Calculated properties

Si(110), with one H on each top Si atom, recoil ejection of H from the surface, kick 50° from the outward normal at a random open azimuth to the H atom, which has 1 H-Si bond to the surface and is outermost, 1.25 nm² cell at 0 K, one trajectory after a recoil of 4.133 eV | r2SCAN molecular dynamics | height gained by the hydrogen atom after 3.42 fs: 0.54 Å | height gained by the hydrogen atom after 10.81 fs: 1.01 Å | height gained by the hydrogen atom after 30.18 fs: 1.51 Å | height gained by the hydrogen atom after 50.49 fs: 2.00 Å | height gained by the hydrogen atom after 79.04 fs: 2.50 Å
initially clean Cu(111) with 13.7 H atoms added per nm², recoil ejection of H from the surface, PKA: outermost H with 3 H–Cu bonds to the surface, E_PKA = 2.76 eV, direction: outward normal, cell: 0.66 nm², temperature: 0 K, one trajectory | r2SCAN molecular dynamics | height gained by the hydrogen atom after 2.42 fs: 0.54 Å | height gained by the hydrogen atom after 5.38 fs: 1.06 Å | height gained by the hydrogen atom after 9.9 fs: 1.58 Å | height gained by the hydrogen atom after 15.62 fs: 2.01 Å